First-principles data

Ca2Pd4InSn, (10-10) surface slab, thickness ≈ 8 Å by HSE06 → electron work function 3.38 eV